Computed values

Task: estimate the rev-vdW-DF2 result for ethylcyclopentadienyl on the Ru(0001) surface (cell cross-section 1.59 nm^2).
Answer: work function (2.5 per nm²) 3.60 eV, mean Bader charge per adsorbate (2.5 per nm²) -0.48 e, work function (3.1 per nm²) 3.59 eV, mean Bader charge per adsorbate (3.1 per nm²) -0.46 e, work function (4.4 per nm²) 3.75 eV and mean Bader charge per adsorbate (4.4 per nm²) -0.40 e

Task: estimate the rev-vdW-DF2 result for an adlayer of TiCp on Si-terminated C54-TiSi2(111) (cell cross-section 1.36 nm^2).
Answer: work function (2.9 per nm²) 4.15 eV, mean Bader charge per adsorbate (2.9 per nm²) 0.72 e, work function (4.4 per nm²) 3.67 eV and mean Bader charge per adsorbate (4.4 per nm²) 0.63 e

Task: estimate the rev-vdW-DF2 result for an adlayer of EtCp on Al-terminated RuAl(100) (cell cross-section 1.07 nm^2).
Answer: work function (0.9 per nm²) 3.40 eV, mean Bader charge per adsorbate (0.9 per nm²) -0.84 e, work function (1.9 per nm²) 3.40 eV, mean Bader charge per adsorbate (1.9 per nm²) -0.82 e, work function (2.8 per nm²) 3.54 eV and mean Bader charge per adsorbate (2.8 per nm²) -0.79 e

Task: estimate the rev-vdW-DF2 result for EtCp-covered CoSi(100) with Co/Si termination (cell cross-section 1.17 nm^2).
Answer: work function (0.9 per nm²) 4.31 eV, mean Bader charge per adsorbate (0.9 per nm²) -0.61 e, work function (1.7 per nm²) 4.09 eV, mean Bader charge per adsorbate (1.7 per nm²) -0.65 e, work function (2.6 per nm²) 4.07 eV and mean Bader charge per adsorbate (2.6 per nm²) -0.64 e